Computed values

ωB97M-V/SMD//B3LYP-D4 with 12 explicit outer waters and a learned potential's vibrations run on the aqueous conversion of [Mo(C2O4)(OH)2(H2O)2] (octahedral, triplet, ligand bound by 2 carboxyl O) to [MoO(C2O4)(H2O)3] (octahedral, singlet, ligand bound by 2 carboxyl O), balanced by liquid water; ligand, in any protonation state: oxalate (remark: not checked against measurements; unsure by about 10 kJ/mol) finished: standard free energy change ΔG° at 25 °C = 13.0 kJ mol⁻¹
LC-ωPBE-D3(BJ)/SMD//B3LYP-D4 with no outer waters run on aqueous conversion of [Ti(C6H4O2)(OH)(H2O)4]⁺ (pentagonal bipyramidal, singlet, ligand bound by 2 phenolic O) to [Ti(C6H4O2)(OH)(H2O)3]⁺ (octahedral, singlet, ligand bound by 2 phenolic O), balanced by liquid water; ligand, in any protonation state: catecholate (remark: not checked against measurements) finished: standard free energy change ΔG° at 25 °C = -17.1 kJ mol⁻¹
ωB97M-V/SMD//B3LYP-D4 with no outer waters run on aqueous conversion of [MoO2(C6H4O2)2]²⁻ (distorted octahedral, singlet, ligand bound by 4 phenolic O) to [MoO2(C6H4O2)(C6H5O2)(OH)]²⁻ (octahedral, singlet, ligand bound by 3 phenolic O, protonated at phenolic O), balanced by liquid water; ligand, in any protonation state: catecholate (remark: not checked against measurements) finished: standard free energy change ΔG° at 25 °C = 31.5 kJ mol⁻¹
LC-ωPBE-D3(BJ)/SMD//B3LYP-D4 with no outer waters run on aqueous conversion of [WO3(C3H4O3)]²⁻ (distorted trigonal bipyramidal, singlet, ligand bound by 1 alcohol O and 1 carboxyl O) to [WO2(C3H4O3)(OH)2]²⁻ (octahedral, singlet, ligand bound by 1 alcohol O and 1 carboxyl O), balanced by liquid water; ligand, in any protonation state: L-lactate (remark: not checked against measurements) finished: standard free energy change ΔG° at 25 °C = 14.5 kJ mol⁻¹
r²SCAN-D4/SMD//B3LYP-D4 with no outer waters run on aqueous conversion of [Zr(H3SiO4)2(H2O)6]²⁺ (dodecahedral, singlet, ligand bound by 2 O, protonated at O ×6) to [Zr(H3SiO4)2(H2O)4]²⁺ (octahedral, singlet, ligand bound by 2 O, protonated at O ×6), balanced by liquid water; ligand, in any protonation state: silicate (remark: not checked against measurements) finished: standard free energy change ΔG° at 25 °C = 1.0 kJ mol⁻¹
PBE0-D3(BJ)/SMD//B3LYP-D4 with no outer waters run on aqueous conversion of [Ta(C6H6NO6)(OH)2(H2O)] (pentagonal bipyramidal, singlet, ligand bound by 1 amine N and 3 carboxyl O) to [Ta(C6H6NO6)(OH)2] (octahedral, singlet, ligand bound by 1 amine N and 3 carboxyl O), balanced by liquid water; ligand, in any protonation state: nitrilotriacetate (remark: not checked against measurements) finished: standard free energy change ΔG° at 25 °C = 6.8 kJ mol⁻¹
r²SCAN-D4/SMD//B3LYP-D4 with no outer waters run on the aqueous conversion of [WO2(C7H4O3)(OH)(H2O)]⁻ (distorted octahedral, singlet, ligand bound by 1 carboxyl O and 1 phenolic O) to [WO2(C7H5O3)(OH)2]⁻ (trigonal bipyramidal, singlet, ligand bound by 1 carboxyl O, protonated at phenolic O), balanced by liquid water; ligand, in any protonation state: salicylate (remark: not checked against measurements) finished: standard free energy change ΔG° at 25 °C = 4.6 kJ mol⁻¹
r²SCAN-D4/SMD//B3LYP-D4 with no outer waters run on the aqueous conversion of [CeF3(OH)(H2O)3] (pentagonal bipyramidal, singlet) to [CeF3(OH)(H2O)] (trigonal bipyramidal, singlet), balanced by liquid water (remark: not checked against measurements) finished: standard free energy change ΔG° at 25 °C = 10.8 kJ mol⁻¹